According to HSE06, the (11-20) surface of Pd$_2$NiSn$_4$ intermetallic [R-3m, no. 166] (10.5 Å film) has a calculated band gap of 0.0 eV.
According to HSEsol, the (010) surface of Hf2NiSi2 [C2/m] (5.8 Å film) has a calculated band gap of 0.0 eV.